First-principles data

crystal & symmetry & system & functional & remark & result \\
\hline
Cu$_{2}$HgPbS$_{2}$Te$_{2}$ & Fmm2 & - & LAK & - & density of states within about 0.2 eV of the Fermi level 0.350 states/eV per atom \\
TiV2Sb & P42/mmc & - & rev-vdW-DF2 & - & density of states within about 0.2 eV of the Fermi level 1.306 states/eV per atom \\
Si$_{3}$C$_{2}$ & Cm & -0.8% biaxial strain in the (001) plane & HSE06 & - & density of states within about 0.2 eV of the Fermi level 0.111 states/eV per atom; energy relative to the unstrained cell 1.471 meV/atom; mean in-plane stress, positive in tension -2.558 GPa \\
ordered Si$_{0.5}$Ge$_{0.25}$Sn$_{0.25}$ & P3m1 & -3% biaxial strain in the (10-10) plane & GGA-PBEsol & - & density of states within about 0.2 eV of the Fermi level 0.166 states/eV per atom; mean Fermi velocity 4.574 10⁵ m/s; energy relative to the unstrained cell 19.79 meV/atom; mean in-plane stress, positive in tension -4.486 GPa \\
Rh$_{3}$CoGa$_{2}$ & P2/m & - & r²SCAN & - & density of states within about 0.2 eV of the Fermi level 0.398 states/eV per atom; spin polarisation near the Fermi level -58.93 %; largest spin moment on one atom 2.219 μB \\
TaRu$_{5}$ & Cmmm & on the lattice of TaNi5 & r2SCAN+rVV10 & - & density of states within about 0.2 eV of the Fermi level 0.724 states/eV per atom \\
Cu$_{3}$Ir$_{4}$Ge$_{2}$ & P$\bar{3}$m1 & - & r2SCAN+SOC & - & density of states within about 0.2 eV of the Fermi level 0.538 states/eV per atom \\
trigonal BaSi2 & P-3m1 & -2.4% uniaxial strain along [11-20], other dimensions held & rMS-RPBEl & - & density of states within about 0.2 eV of the Fermi level 0.277 states/eV per atom; mean Fermi velocity 5.677 10⁵ m/s; energy relative to the unstrained cell 6.037 meV/atom; uniaxial stress, positive in tension -3.167 GPa \\
NbCoMo4 & Cmmm & - & TM & - & density of states within about 0.2 eV of the Fermi level 0.934 states/eV per atom; spin polarisation near the Fermi level 14.92 %; largest spin moment on one atom 1.576 μB \\
ordered SrGa$_{1.5}$Al$_{2.5}$ & P$\bar{4}$m2 & - & WC & - & density of states within about 0.2 eV of the Fermi level 0.250 states/eV per atom \\
Pt$_{3}$Zn & I4/mmm & on the lattice of Ir3Zn & HISS+SOC & - & density of states within about 0.2 eV of the Fermi level 0.620 states/eV per atom; mean Fermi velocity 3.380 10⁵ m/s \\
BaPd2Al & P63/mmc & - & mBEEF & - & density of states within about 0.2 eV of the Fermi level 0.442 states/eV per atom \\
Ti$_{4}$C$_{3}$Si & Pmm2 & - & rev-vdW-DF2 & - & density of states within about 0.2 eV of the Fermi level 0.469 states/eV per atom \\
Ca2Mn4PbGe3 & Amm2 & on the lattice of Ba2Mn4PbGe3 & LDA & - & density of states within about 0.2 eV of the Fermi level 0.573 states/eV per atom; spin polarisation near the Fermi level -17.18 %; largest spin moment on one atom 2.284 μB \\
Ba$_{2}$CuAu & R3m & on the lattice of Ba2CuZn & r²SCAN & - & density of states within about 0.2 eV of the Fermi level 0.677 states/eV per atom; mean Fermi velocity 3.505 10⁵ m/s; Drude plasma energy (mean over directions) 2.495 eV; Drude plasma energy (in the basal plane) 2.427 eV; Drude plasma energy (along c) 2.625 eV; resistivity times mean free path, ρλ (mean over directions) 38.96 10⁻¹⁶ Ω m² \\
HfVWSi$_{6}$ & Fmm2 & - & r²SCAN & - & density of states within about 0.2 eV of the Fermi level 0.231 states/eV per atom \\
Rh$_{4}$IrAl$_{5}$ & P4/mmm & - & LDA & - & density of states within about 0.2 eV of the Fermi level 0.259 states/eV per atom \\
BaZnAl3 & I4mm & - & HISS & - & density of states within about 0.2 eV of the Fermi level 0.227 states/eV per atom \\
Mg$_{2}$PtAg & P4/mmm & - & r2SCAN+SOC & - & density of states within about 0.2 eV of the Fermi level 0.307 states/eV per atom; mean Fermi velocity 8.164 10⁵ m/s \\
2H-TaS$_{2}$ & - & - & HSEsol & - & density of states within about 0.2 eV of the Fermi level 0.626 states/eV per atom \\
Zr2SSe2Te & P3m1 & - & r2SCAN+rVV10 & - & density of states within about 0.2 eV of the Fermi level 0.143 states/eV per atom \\
BaPd$_{2}$Sn$_{2}$ & C2/m & +0.8% uniaxial strain along [100] & r²SCAN & - & density of states within about 0.2 eV of the Fermi level 0.520 states/eV per atom; energy relative to the unstrained cell 0.172 meV/atom; uniaxial stress, positive in tension 0.347 GPa \\
L12 Pt$_{3}$Ag & - & +2% uniaxial strain along [110] & MN12-L & - & density of states within about 0.2 eV of the Fermi level 0.863 states/eV per atom; mean Fermi velocity 4.413 10⁵ m/s \\
Nb$_{3}$TiMo$_{4}$ & P4/mmm & - & HSEsol & - & density of states within about 0.2 eV of the Fermi level 0.720 states/eV per atom \\
Ti2V3Ni & R-3m & - & r2SCAN+rVV10 & - & density of states within about 0.2 eV of the Fermi level 0.874 states/eV per atom \\
Au$_{2}$PtZn$_{4}$ & R$\bar{3}$m & - & HSE06 & - & density of states within about 0.2 eV of the Fermi level 0.181 states/eV per atom \\
Al$_{5}$N$_{2}$As$_{2}$Sb & R3m & - & vdW-DF-cx & doubtful & density of states within about 0.2 eV of the Fermi level 0.135 states/eV per atom \\
LaCuZn2 & R3m & - & GGA-PBEsol & - & density of states within about 0.2 eV of the Fermi level 0.730 states/eV per atom; mean Fermi velocity 3.982 10⁵ m/s; shear modulus (Hill average) 24.94 GPa; Young's modulus (Hill average) 67.14 GPa; elastic constant C11 129.7 GPa; elastic constant C12 56.73 GPa \\
Ga3AlP2Sb2 & P3m1 & +2% uniaxial strain along [11-20], other dimensions held & SCAN & - & density of states within about 0.2 eV of the Fermi level 0.032 states/eV per atom \\
Y$_{2}$AlSi$_{2}$ & Immm & - & r2SCAN+SOC & - & density of states within about 0.2 eV of the Fermi level 0.448 states/eV per atom \\
MnAgZnIn & P4mm & -2.25% uniaxial strain along [110], other dimensions held & GGA-PBEsol & doubtful: it relaxed to a cell whose proportions differ from the given one's by over 8% & density of states within about 0.2 eV of the Fermi level 0.529 states/eV per atom; mean Fermi velocity 3.905 10⁵ m/s; spin polarisation near the Fermi level -8.88 %; largest spin moment on one atom 2.788 μB; energy relative to the unstrained cell 3.527 meV/atom; uniaxial stress, positive in tension -3.037 GPa \\
Ti$_{2}$MoIr & Fm$\bar{3}$m & - & vdW-DF2 & - & density of states within about 0.2 eV of the Fermi level 0.848 states/eV per atom; mean Fermi velocity 3.882 10⁵ m/s \\